Compound  Space group  Case  Functional  Average outward displacement of the defect's nearest neighbors [Å]  max. displacement of host atoms [Å]
HgZn2STe2  P3m1  neutral V_{Te} (next to 3 Hg and 1 Zn), 24-atom cell  DFT-r2SCAN  -0.381  0.725
TiTaMo2Co12  P-6m2  neutral Ti-on-Mo antisite, 48-atom cell  DFT-r2SCAN  0.013  0.016
palladium selenide (Pd3Se4)  R-3m  neutral V_{Se} (site 1 of 2), 28-atom cell  r2SCAN+rVV10  0.047  0.200
LaAg2O4  C2/c  neutral Ag-on-La antisite, 28-atom cell  DFT-PBEsol  0.026  0.087
HfNbPtS6  P3m1  neutral S vacancy (site 3 of 6), 36-atom cell  r2SCAN+D3(BJ)  0.358  0.397
LaZnPS  R-3m  neutral V_{Zn}, 32-atom cell  DFT-r2SCAN  0.157  0.381
yttrium manganese germanide (YMnGe)  Pnma  neutral V_{Ge}, 24-atom cell  DFT-r2SCAN  -0.007  0.127
Cs2TaBr6  Fm-3m  neutral Ta vacancy, 36-atom cell  DFT-r2SCAN  0.451  0.451
barium uranium manganese oxide (Ba2UMnO6)  Fm-3m  neutral Mn_{U}, 40-atom cell  DFT-PBEsol  -0.013  0.197
LaGe5  Immm  neutral Ge vacancy (10-fold site), 24-atom cell  DFT-r2SCAN  0.019  0.063
iron indium gallium oxide (FeInGaO4)  Imma  neutral V_{Ga}, 28-atom cell  DFT-r2SCAN  0.239  0.272
MnCo3Ga2  P-3m1  neutral Co vacancy (next to 5 Ga and 3 Mn), 36-atom cell  DFT-r2SCAN  -0.043  0.091